## CrRu3 [P63/mmc]
HSE06 results
density of states within about 0.4 eV of the Fermi energy: 0.766 states/eV per atom

## Ir-Rh-Co-Ni compound IrRhCoNi [R3m]
PBEsol results
frequency of the lowest Γ-point optical mode (negative values denote imaginary frequencies): 99.39 cm^-1

## La3YRu4Pb4Si4 [Cm]
r2SCAN results
avg. distance from La to its 14 NNs: 3.373 Å
avg. distance from Y to its 14 NNs: 3.334 Å

## Ti-Mo-Ru compound Ti4MoRu3 [P4/mmm], substitutional Nb impurity at the Ti site (next to 8 Ru), 1 out of 16
MS-PBEl results
remark: doubtful: it includes the strain energy of another functional's geometry
substitution energy E_sub: 0.8 eV

## Mg-V-Pd compound MgVPd14 [P4/mmm], substitutional Cu impurity at the Pd site (site 1 of 5), 1 out of 28
r2SCAN results
remark: doubtful
total magnetic moment per cell: 2.185 μB

## Hf4Nb2C3N3 [P2/m], neutral Hf monovacancy (site 1 of 2), 24-atom cell, chemical potentials of the pure elements
PBEsol results
defect formation enthalpy ΔHf: 5.4 eV

## rubidium strontium antimonide (RbSrSb) [P4/nmm]
HSE06 results
calculated largest spacing between adjacent energy levels near the Fermi level: 1.821 eV
calculated E_gap (HOMO-LUMO): 1.821 eV

## magnesium indium gallium oxide (Mg2In3GaO8) [R-3m], neutral Ga monovacancy, 56-atom host supercell
DSH results
remark: doubtful
calculated largest spacing between adjacent energy levels near the Fermi level: 1.946 eV
calculated E_gap (HOMO-LUMO): 1.946 eV